compound & case & theory & remark & minimum bond distance r_min(C–O) [angstrom] & largest bond length d(C–O) [angstrom] & internuclear distance of the carbon-carbon bond [angstrom] & height h above the top non-H atom of the adsorbate-free slab [angstrom] \\
\hline
dried a-SiO₂ slab with a free OH coverage of 1.4 nm⁻² and strained Si exposed at the surface & C atom (in C2F3O2; bonded to 2 O and C) of reacted CF3COOH (split into C2F3O2 (on Si) and H (on O)), θ = 0.69 nm⁻² & r2SCAN+rVV10 & one small patch, and a learned potential made the glass; the surface is metastable, as it has a lower form; other products may be lower & 1.20 & 1.33 & 1.54 & 1.0 \\
β-Si3N4(0001) with 6.0 NH2 and 6.0 NH per nm² & C atom (in a molecule with no bond to the surface; bonded to 2 O and C) of intact adsorbed acetic acid, coverage 0.67 per nm² & r2SCAN+rVV10 & - & 1.22 & 1.32 & 1.50 & 2.5 \\